Calculated properties

Pd2NiAu(110) surface (P4/mmm, tetragonal) (3.9 Å thick) was studied in HSE12 (remark: doubtful: the cells may be in different spin or electronic states, so their differences needn't come from the stated change), where its magnetic moment equals 0.45 μB per atom.
The (100) surface of CrMnSb2O8 (Cmmm) (9.6 Å film) was studied in PBEsol (remark: not the ground state; doubtful: this method may have relaxed the cell to another structure than the given one), where its magnetic moment equals 0.36 μB per atom.
Within PBEsol, CrPd4 (I4/m, tetragonal) (remark: not the ground state) is found to have a magnetic moment of 0.61 μB per atom.
Within PBEsol, IrNi5 (P-62m) is found to have a magnetic moment of 0.64 μB per atom.